First-principles data

a bilayer of ZrSSe (Se-Zr-S from the bottom) on ZrSSe (S-Zr-Se from the bottom) in AbC BcA stacking, sites lettered from the bottom, anions in capitals; HSE06-D3(BJ) on r2SCAN+rVV10 geometries (remark: not checked against measurements; sensitive to the layer spacing, which this method didn't relax); stacking energy relative to AbC AbC: 44.07 meV per unit cell
the reaction SiH2F* → SiH2* + F* on Ni/Si-terminated NiSi(010) (axes b < a < c); optB88-vdW//rev-vdW-DF2 (remark: the same calculation in rev-vdW-DF2 missed its lab check; a bond is so stretched that an adsorbate may be little more than its pieces); Ea from the adsorbed reactant: 0.24 eV
GaP (gallium phosphide), (Si(Ga)–V(Ga)) defect complex, charge +1, spin 3/2, about Cs symmetry, nucleus: P with 4 Ga at 2.36 to 2.37 Å, 6.7 Å from the atom with the most spin, mean of 2 alike; PBEsol on HSE06 geometries (remark: the ground state is unsure; not a gapped ground state in this method; the isotropic part lacks core polarization; in a test radical the isotropic part was over 25% off the all-electron value); ³¹P Fermi contact hyperfine constant: 11.5 MHz; dipolar ³¹P hyperfine coupling T (A∥ = A_iso + 2T): 5.59 MHz
MoO2I2(a) → MoOI2(a) + O(a) on the Mo(110) surface with a preadsorbed zinc density of 14.3 atoms/nm², 1.12 nm² cell; RPBE//rev-vdW-DF2 (remark: DFT didn't follow the whole path); apparent activation energy relative to the gas-phase reactant: 1.12 eV; transition-state destabilization relative to the clean surface, both energies referenced to the gas (positive = less stable): 4.76 eV
amorphous Ga-Zn-O with Ga:Zn = 1:2, O atom (bonded to 1 Ga and 3 Zn; 2.48 Å from the defect) at an O vacancy (charge 0; the missing O was bonded to 1 Ga and 2 Zn; nearest metals Zn at 1.3 Å, Ga at 1.6 Å, Zn at 2.2 Å, Zn at 3.4 Å and Ga at 3.4 Å); r2SCAN (remark: such values missed their lab check; a learned potential made the glass); ¹⁷O quadrupole coupling constant (C_Q): 2.63 MHz; EFG asymmetry parameter η: 0.52
monoclinic ZrO2 (space group P21/c), interstitial N, net spin 0 μB at charge -1 and 1 μB at charge -2; r2SCAN + one-dimensional multiphonon theory with HSE06 coupling (remark: a lower electronic state was found; one charge is never the lowest (negative U); one vibration describes it poorly; the host also self-traps holes; other routes probably dominate; such values missed their lab check badly, and real capture can be far faster); hole-capture cross section of the -2 charge state at 300 K, direct multiphonon process: 1.9e-18 cm²
La2Si2O7 (amorphous), reaction La-O + H2S → La-SH + H-O of one molecule with one La-O bond, at the bond with the lowest transition state found; PBE0-D3(BJ) on r2SCAN+rVV10 geometries (remark: barely checked against measurements; a learned potential made the glass; probably about 0.2 eV too low, to judge by coupled cluster on molecules; the search is unsure in glasses with a metal; the molecule may have easier ways to react; the attacked bond doesn't fully break); reaction barrier measured from the molecule's most stable state beside the bond: 0.20 eV
Ge (germanium), (V(Ge)–F(i)) defect complex, in its lowest form at each charge; DD-r2SCAN; Ω_rel at q = 0: -3.4 Å3; minimum dE_f/dε over defect orientations for biaxial tensile strain in the (001) plane, charge state 0: -19 meV/%; maximum dE_f/dε over defect orientations for biaxial tensile strain in the (001) plane, charge state 0: 98 meV/%; strain sensitivity of the defect formation energy under [110] uniaxial tensile stress, signed minimum over orientations (q = 0): -36 meV/%; maximum ∂E_form/∂ε over orientations, uniaxial tension along [110] with lateral relaxation, charge state 0: 132 meV/%